Computed values

Crystal & Case & Theory & Remark & Desorption energy of the gaseous product [eV] \\
\hline
α-cristobalite SiO2(101) with 4.9 F per nm² & etch step (*O)3SiF + HF(g) + HF(g) → (*O)2SiF2 + *OH + HF(g) (HF breaking the Si-O back bond, with a second HF as the proton's relay), 1.63 nm² cell & RPBE//r2SCAN+rVV10 & not checked against measurements; a better way to the gas may need less & 0.14 \\
H/Si(100)-(2×1) with H-Si-Si-H dimers & etch step (*O)(*Si)(*SiH)SiF + HF(g) + H2O(g) → (*Si)(*SiH)SiF2···*OH + H2O(g) (HF adding across the Si-O back bond, with H2O as the proton's relay; O inserted in one of its back bonds), 1.18 nm² cell & HSE06-D3(BJ)//r2SCAN+rVV10 with a ωB97M-V cluster correction & not checked against measurements; a better way to the gas may need less & 0.71 \\